| crystal | symmetry | case | method | remark | result |
|---|---|---|---|---|---|
| Pb4GeSeTe4 | R3m | under biaxial strain of +1.6% in the (0001) plane | DFT-PBE | doubtful: the gap is so narrow that the bands may be inverted | hole eff. mass (directional harmonic avg.) 0.079 m0 |
| Cd4P6ICl | C2 | - | GLLB-SC | - | hole eff. mass (directional harmonic avg.) 0.550 m0 |
| MgZnBr4 | Cmmm | - | DFT-PBE | - | hole eff. mass (directional harmonic avg.) 1.357 m0 |
| Ta3NbN4 | C2 | +2.25% shear strain between [010] and [100] | DFT (r2SCAN) | - | hole eff. mass (directional harmonic avg.) 0.185 m0; E(ε) − E(0) 4.098 meV atom⁻¹; shear stress τ 5.386 GPa |
| GeSi2N4 | Pm | at 10 GPa | revPBE+D3 | - | hole eff. mass (directional harmonic avg.) 1.111 m0 |
| La3ScO6 | P3m1 | - | DFT-PBEsol | doubtful | hole eff. mass (directional harmonic avg.) 4.234 m0 |
| chromium silicon tritelluride | - | free-standing 2D crystal | DFT-PBEsol | - | hole eff. mass (directional harmonic avg.) 0.262 m0; maximum local spin moment 3.005 μ_B |
| WMoSe2Te2 | P-6m2 | - | rev-vdW-DF2 | - | hole eff. mass (directional harmonic avg.) 0.632 m0 |